Relaxed structures from a DFT study of MoH2Cp2 adsorbed on Mo(110) precovered with 11.4 O per nm²

They can include metastable forms and reference structures, such as a clean host or a free molecule. Learned potentials proposed many of the starting structures, and made any amorphous part.

A slab (C10H12Mo101O20), relaxed in rev-vdW-DF2 with the first 50 atoms held:
143
Lattice="13.6343 0 0 -4.5448 12.8545 0 0 0 27.5" pbc="T T F"
Mo 0 0 6
Mo 2.727 0 6
Mo 5.454 0 6
Mo 8.181 0 6
Mo 10.907 0 6
Mo -0.909 2.571 6
Mo 1.818 2.571 6
Mo 4.545 2.571 6
Mo 7.272 2.571 6
Mo 9.998 2.571 6
Mo -1.818 5.142 6
Mo 0.909 5.142 6
Mo 3.636 5.142 6
Mo 6.363 5.142 6
Mo 9.089 5.142 6
Mo -2.727 7.713 6
Mo 0 7.713 6
Mo 2.727 7.713 6
Mo 5.454 7.713 6
Mo 8.181 7.713 6
Mo -3.636 10.284 6
Mo -0.909 10.284 6
Mo 1.818 10.284 6
Mo 4.545 10.284 6
Mo 7.272 10.284 6
Mo 0.909 1.286 8.226
Mo 3.636 1.286 8.226
Mo 6.363 1.286 8.226
Mo 9.089 1.286 8.226
Mo 11.816 1.286 8.226
Mo 0 3.856 8.226
Mo 2.727 3.856 8.226
Mo 5.454 3.856 8.226
Mo 8.181 3.856 8.226
Mo 10.907 3.856 8.226
Mo -0.909 6.427 8.226
Mo 1.818 6.427 8.226
Mo 4.545 6.427 8.226
Mo 7.272 6.427 8.226
Mo 9.999 6.427 8.226
Mo -1.818 8.998 8.226
Mo 0.909 8.998 8.226
Mo 3.636 8.998 8.226
Mo 6.363 8.998 8.226
Mo 9.089 8.998 8.226
Mo -2.727 11.569 8.226
Mo 0 11.569 8.226
Mo 2.727 11.569 8.226
Mo 5.454 11.569 8.226
Mo 8.181 11.569 8.226
Mo 2.739 0.008 10.445
Mo -0.01 0.061 10.401
Mo 10.002 2.522 10.437
Mo 1.842 2.599 10.436
Mo 6.394 5.059 10.429
Mo 0.923 5.165 10.444
Mo -0.006 7.722 10.439
Mo 1.83 10.247 10.431
Mo -3.645 10.323 10.444
Mo -0.909 10.284 10.438
Mo 4.577 2.527 10.462
Mo 7.296 2.454 10.453
Mo 12.698 2.608 10.486
Mo 3.669 5.117 10.453
Mo 9.128 5.086 10.457
Mo 11.793 5.168 10.502
Mo 2.764 7.69 10.463
Mo 5.528 7.67 10.482
Mo 8.225 7.693 10.472
Mo 10.874 7.736 10.519
Mo 4.588 10.23 10.473
Mo 7.295 10.286 10.457
Mo 3.675 12.748 10.467
Mo 0.946 12.802 10.467
Mo 6.379 12.825 10.47
Mo 0.998 1.4 12.615
Mo 8.288 3.453 12.606
Mo 7.368 6.014 12.583
Mo -2.645 11.703 12.611
Mo 9.136 0.916 12.73
Mo 3.765 1.243 12.685
Mo 5.578 3.647 12.7
Mo 2.851 3.806 12.701
Mo 0.102 3.981 12.67
Mo 4.662 6.235 12.701
Mo 1.925 6.37 12.706
Mo -0.82 6.555 12.683
Mo 3.706 8.804 12.662
Mo 6.438 8.835 12.676
Mo 0.968 8.91 12.664
Mo -1.779 9.134 12.712
Mo 9.105 9.374 12.737
Mo 2.77 11.285 12.735
Mo 0.075 11.499 12.674
Mo 8.203 11.779 12.662
Mo 6.509 1.008 12.775
Mo 11.686 1.677 12.781
Mo 5.57 11.418 12.79
Mo 10.808 4.31 12.926
Mo 9.892 6.856 12.957
O 9.984 2.559 13.647
O 8.055 7.681 13.579
O 13.123 0.723 13.723
O 9.013 5.117 13.691
O 2.251 0.422 13.834
O 5.04 7.876 13.837
O 5.013 0.257 13.907
O 6.883 2.673 13.895
O 4.14 2.839 13.908
O 1.379 3.001 13.857
O 12.271 3.333 13.88
O 5.98 5.276 13.882
O 3.229 5.42 13.905
O 0.472 5.592 13.887
O 2.293 8.004 13.89
O -0.469 8.176 13.897
O 1.289 10.509 13.895
O -1.417 10.772 13.883
O 11.356 5.943 13.959
O 10.424 8.508 14.004
H 3.684 10.445 14.153
H 9.555 0.585 14.681
C 7.179 11.686 14.723
C 8.303 10.75 14.904
C 5.928 10.988 15.027
Mo 3.889 12.158 14.99
H 7.274 12.712 15.071
H 9.266 11.104 15.282
C 7.7 9.541 15.445
C 6.328 9.654 15.493
H 6.199 1.362 15.705
H 8.267 8.666 15.753
H 5.643 8.889 15.849
H 1.049 11.581 15.854
H 5.441 11.604 15.886
C 6.813 0.587 16.149
C 1.944 12.054 16.243
C 8.062 0.796 16.796
H 8.588 1.744 16.875
C 2.988 11.405 16.976
H 3.027 10.35 17.239
C 3.951 12.403 17.326
H 4.862 12.242 17.901

A slab (C10H12Mo101O20), relaxed in rev-vdW-DF2 with the first 50 atoms held:
143
Lattice="13.6343 0 0 -4.5448 12.8545 0 0 0 27.5" pbc="T T F"
Mo 0 0 6
Mo 2.727 0 6
Mo 5.454 0 6
Mo 8.181 0 6
Mo 10.907 0 6
Mo -0.909 2.571 6
Mo 1.818 2.571 6
Mo 4.545 2.571 6
Mo 7.272 2.571 6
Mo 9.998 2.571 6
Mo -1.818 5.142 6
Mo 0.909 5.142 6
Mo 3.636 5.142 6
Mo 6.363 5.142 6
Mo 9.089 5.142 6
Mo -2.727 7.713 6
Mo 0 7.713 6
Mo 2.727 7.713 6
Mo 5.454 7.713 6
Mo 8.181 7.713 6
Mo -3.636 10.284 6
Mo -0.909 10.284 6
Mo 1.818 10.284 6
Mo 4.545 10.284 6
Mo 7.272 10.284 6
Mo 0.909 1.286 8.226
Mo 3.636 1.286 8.226
Mo 6.363 1.286 8.226
Mo 9.089 1.286 8.226
Mo 11.816 1.286 8.226
Mo 0 3.856 8.226
Mo 2.727 3.856 8.226
Mo 5.454 3.856 8.226
Mo 8.181 3.856 8.226
Mo 10.907 3.856 8.226
Mo -0.909 6.427 8.226
Mo 1.818 6.427 8.226
Mo 4.545 6.427 8.226
Mo 7.272 6.427 8.226
Mo 9.999 6.427 8.226
Mo -1.818 8.998 8.226
Mo 0.909 8.998 8.226
Mo 3.636 8.998 8.226
Mo 6.363 8.998 8.226
Mo 9.089 8.998 8.226
Mo -2.727 11.569 8.226
Mo 0 11.569 8.226
Mo 2.727 11.569 8.226
Mo 5.454 11.569 8.226
Mo 8.181 11.569 8.226
Mo 8.186 0.007 10.421
Mo 7.295 2.577 10.438
Mo 1.8 10.285 10.429
Mo 4.559 10.271 10.41
Mo 10.005 10.255 10.441
Mo -0.855 2.536 10.477
Mo 1.878 2.523 10.497
Mo 4.597 2.551 10.467
Mo 10.025 2.56 10.456
Mo -1.79 5.12 10.463
Mo 0.943 5.118 10.467
Mo 3.665 5.132 10.466
Mo 6.388 5.142 10.456
Mo 9.119 5.141 10.455
Mo -2.716 7.691 10.464
Mo 0.012 7.697 10.463
Mo 2.747 7.707 10.456
Mo 5.471 7.707 10.458
Mo 8.181 7.701 10.462
Mo -0.894 10.273 10.455
Mo 7.279 10.268 10.459
Mo -4.502 12.826 10.476
Mo -1.752 12.814 10.5
Mo 0.948 12.836 10.465
Mo 6.385 12.828 10.454
Mo 9.22 1.297 12.605
Mo 0.913 8.886 12.597
Mo 3.631 8.933 12.619
Mo 2.825 11.478 12.575
Mo 5.492 11.58 12.635
Mo 3.881 1.265 12.737
Mo 11.961 1.253 12.687
Mo 0.135 3.759 12.709
Mo 2.857 3.794 12.713
Mo 5.596 3.821 12.694
Mo 8.297 3.846 12.688
Mo 11.031 3.802 12.715
Mo -0.831 6.314 12.72
Mo 1.881 6.33 12.706
Mo 4.618 6.362 12.703
Mo 7.342 6.394 12.706
Mo 10.075 6.358 12.716
Mo -1.788 8.844 12.694
Mo 9.115 8.904 12.699
Mo 6.35 9 12.722
Mo -2.649 11.377 12.653
Mo 8.263 11.497 12.682
Mo 1.085 1.157 12.792
Mo 6.549 1.222 12.797
Mo 0.126 11.616 12.852
O 10.463 0.347 13.821
O 2.237 8.049 13.829
O 13.206 0.314 13.898
O 1.45 2.822 13.904
O 4.211 2.923 13.907
O 6.922 2.926 13.898
O 9.597 2.883 13.869
O 12.349 2.865 13.9
O 0.484 5.394 13.904
O 3.202 5.437 13.898
O 11.396 5.424 13.911
O 5.925 5.464 13.896
O 8.663 5.468 13.899
O -0.445 7.981 13.869
O 7.687 8.043 13.888
O 10.436 7.988 13.914
O 4.922 8.077 13.863
O 9.53 10.535 13.876
O 6.748 10.657 13.867
O -1.317 10.558 13.991
H -2.889 12.688 14.024
H 3.626 1.072 14.743
C 1.725 11.043 14.713
C 3.096 11.55 14.781
C 7.548 0.152 14.904
C 6.188 0.534 15.022
H 1.495 10.029 15.049
C 0.797 12.173 14.976
Mo -1.512 12.363 15.065
H 8.392 0.777 15.199
H 3.901 10.977 15.248
H 5.854 1.477 15.451
H 0.241 11.885 15.927
H 9.17 12.181 15.853
H 1.322 1.721 16.117
C -3.502 12.347 16.328
C 1.711 0.759 16.444
H -2.867 10.278 16.865
C -2.667 11.348 16.879
C 2.965 0.53 17.096
H 3.687 1.291 17.379
C -1.484 11.973 17.363
H -0.668 11.47 17.879
